Simulation summary

1. monocation [RuF3(H2O)3]⁺ in water solution, octahedral coordination, spin triplet: B3LYP-D4/C-PCM with no outer waters highest harmonic wavenumber 3763 cm-1
2. S at the (3 -4 0)/(2 -11 10) Σ75 asymmetric GB (52.2°) of fcc Cu, lowest arrangement found, 4.17 solute atoms per nm²: r2SCAN + Landauer transport (remark: this method missed its lab check on pure metals' clean boundaries; the solute changed the boundary's structure; a lower structure may exist) specific resistance added to the clean boundary's 0.456 fΩ m², specific resistance 0.652 fΩ m², mean electron reflection probability 43.2 %, Landauer conductance per area 0.6633 ×10¹⁵ S/m²
3. low-density amorphous structure of InGaZnO4 at 4.75 grams per cubic centimetre, Zn atom (bonded to 4 O; 3.63 Å from the defect) at interstitial H (charge -1; as a hydroxyl; nearest metals Zn at 2.5 Å, Zn at 2.5 Å, Zn at 3.2 Å, Ga at 3.6 Å and In at 3.6 Å): LAK on r2SCAN geometries (remark: such values missed their lab check; a learned potential made the glass; metals trap two of the electrons, and in HSE06 such forms are almost never as stable as charge +1) quadrupole coupling C_Q of ⁶⁷Zn -15.5 MHz
4. aqueous cleavage of the Hf-O bond of Hf(OH)3-OTi(OH)3 (a cluster model of doped or mixed HfO2) by HF with H3O⁺, via initial addition of the incoming ligand to the metal, 1 M etchant as a preformed complex, 3 added explicit waters: LC-ωPBE-D3(BJ)/SMD//B3LYP-D4 (remark: this method missed its lab check; no saddle was found, so a constrained structure stands in for it; includes the metal's uptake of water; the metal may hold too few waters; forms with a further bridge, which can be much lower, were left out) Gibbs energy of the third transition state relative to the separated reactants (Hf-O breaks, 25 °C) -57.5 kJ/mol
5. adsorbed MoO2(NH)Br2 on β-phase Mo2N(001) with a mixed Mo–N termination: rev-vdW-DF2 (remark: this method missed its lab check; some starts fell apart, so it may be short-lived) formation energy (against Mo(s), HBr(g), NH3(g), H2O(g) and H2(g)) -5.59 eV
6. bare tungsten(110), tris(tert-butoxy)(hydroxy)silane adsorbed, 1.13 nm² slab cell, gas phase at 10 Pa: transition-state theory on rev-vdW-DF2//r2SCAN+rVV10 (remark: this method missed its lab check on desorption; crowded by its periodic images; the adsorbed molecule has a nearly broken bond) log10 of the equilibrium fractional coverage by the intact molecule, ignoring reactions (250 °C) -1.3
7. cleavage of hydrogen from surface-bound NH3, with NH2 and H both staying adsorbed, on C54-TiSi2(111) terminated by silicon: rev-vdW-DF2 (remark: this method missed its lab check) activation barrier from the adsorbed reactant 0.92 eV, energy of the transition state relative to the gas-phase reactant 0.23 eV
8. the aqueous cleavage of the V-O bond of VO(OH)2-OVO(OH)2 (a cluster model of V2O5) by H2O2 (keeping its O-O bond), 3 further explicit waters, etchant at 1 mol/L, a path on which the metal first binds the new group: PBE0-D3(BJ)/SMD//B3LYP-D4 (remark: this method missed its lab check; the metal has fewer neighbors than in many solids, so may react far more easily than its film; the metal may hold too few waters; ωB97M-V's barriers on metals are below measured ones; forms with a further bridge, which can be much lower, were left out) Gibbs energy barrier at 25 °C (largest rise from the reactants or any minimum reached first) 64.0 kJ/mol, log10 of the Eyring rate per bond in s⁻¹ (25 °C, 1 mol/L of etchant) 1.6
9. silicon dangling bond backed by one germanium, one oxygen and one silicon atom near the interface of HfO2/SiO2 on Si0.75Ge0.25(001) strained to the silicon lattice, 0.6 Å from interface 1 into the Si0.75Ge0.25, whose upper (001) face abuts SiO2: HSE06 (remark: one site in one model; this method failed its lab check on Si and SiC) transition level above valence band of Si0.75Ge0.25 (+1/0) 0.27 eV, transition level below conduction band of Si0.75Ge0.25 (+1/0) 0.64 eV, transition level above valence band of amorphous SiO2 (+1/0) 4.49 eV, transition level below conduction band of amorphous SiO2 (+1/0) 2.99 eV, transition level above valence band of amorphous HfO2 (+1/0) 3.72 eV, transition level below conduction band of amorphous HfO2 (+1/0) 1.83 eV
10. one N atom replacing one O atom in amorphous In-Ga oxide (In:Ga atomic ratio 1:2), O site, originally CN = 3 with r(O–Ga) = 1.88, 1.91, 1.95 Å: r2SCAN (remark: a learned potential made the glass; not checked against measurements, and a related check on crystals missed; a single hole may be bound too weakly; one site in one model) effective correlation energy U 0.19 eV
11. product complex of the gas-phase ligand exchange Pt(CH3)2(cod) + AlCl3 → Pt(CH3)(cod)Cl + Al(CH3)Cl2, singlet; cod: 1,5-cyclooctadiene: PBE0-D3(BJ)//ωB97X-D3(BJ) (remark: not checked against measurements) enthalpy at 298 K relative to the separated reactants -102.2 kJ/mol
12. otherwise H-passivated Si(001)-(2×1) surface, band of the Ge-Si stretch of SiH3 bonded to Ge (one mode per cell) at the reacting site after the step SiH3CH3(g) → SiH3* + CH3* (at the two atoms of one dimer (bare Ge and bare Ge)), 2.4 nm² per periodic cell: PBEsol (remark: not checked against measurements; the product may have lower forms) infrared intensity (per cell, field normal to the surface) 0.0 km/mol
13. porous organosilicate glass (SiCOH) with a CH3:Si ratio of 2:3 (Si27C18O45H54 model), reaction Si-CH3 + NH3 → Si-NH2 + CH4 of one molecule with one Si-CH3 bond, transition state of attack on Si (linked to 3 O, 1 C) with C leaving (linked to 3 H, 1 Si, at 111°/111°/112° to the bond), for one representative linkage of 1.84 Å: r2SCAN+rVV10 (remark: the glass is a bond-switching model) imaginary wavenumber with the rest of the glass held still 1199 cm-1, distance from the attacked Si to the leaving C 2.37 Å, distance from the attacked Si to the molecule's N 1.86 Å, distance from the molecule's N to the transferred H 1.18 Å, distance from the leaving C to the transferred H 1.52 Å
14. monoclinic zirconium dioxide [P21/c], Rh substitutional on Zr, net magnetization 1 μB (q = -4), 0 μB (q = -5), metastable geometry for q = -4: r2SCAN (remark: one charge is never the lowest (negative U); it has rearranged away from the named sites; a lower electronic state was found; the host also self-traps holes; such energies were too low in their lab check) vertical emission energy if radiative (hole capture at charge -5) 2.66 eV
15. gaseous CoCl(NH2), name: amidochlorocobalt: B2GP-PLYP-D3(BJ)//ωB97X-D3(BJ) (remark: not checked against measurements; an electronic state is unsure) vertical ionization energy 9.46 eV
16. monoclinic HfO2 [P21/c], Si on Hf's site, net spin 1 μB at charge -1 and 0 μB at charge -2: HSE06 (remark: such barriers missed their lab check, and real ones can be far lower) classical capture barrier from the configuration-coordinate curves (electron capture at charge -1) 0.03 eV, Marcus capture barrier (electron capture at charge -1) 0.04 eV